Compound, Symmetry, Case, Method, Remark, Result
ordered Sn0.5Ge0.5, P63mc, "point defect Ga_Sn, 1 out of 18", PBEsol, -, density of states within about 0.4 eV of the Fermi level 0.113 states/eV per atom
HfZrSe2Te2, Pm, "neutral point defect Se_i, 24-atom simulation cell, with respect to the elemental phases", PET-OMAD-S (machine-learned potential), doubtful: it includes the strain energy of another functional's geometry, formation energy 1.6 eV
Al2O3, -, "(100) film, t ≈ 12 Å, outermost Al atoms replaced with Ga", PBE, -, ionization potential 7.1 eV
MoP2(010) slab, Cmc21, film thickness 11.1 Å, r2SCAN, -, density of states within about 0.2 eV of the Fermi level 0.220 states/eV per atom
PrNi2B2C(100) slab, I4/mmm, film thickness 7.2 Å, PBEsol, -, mean distance to the nearest neighbour 1.834 Å; distance between the film's outermost nuclei 5.541 Å; shortest distance between two atoms 1.462 Å
cristobalite-type GeO2(001) slab, P41212, film thickness 7.3 Å, LAK, -, electron affinity 5.9 eV
Si2CGe, P3m1, "(11-20) surface, 5.1 Å film", PBEsol, -, work function 5.0 eV
Sn2GeN4, P21/m, -, MACE-MPA-0+D3(BJ) (machine-learned potential), -, formation energy 0.0 eV/atom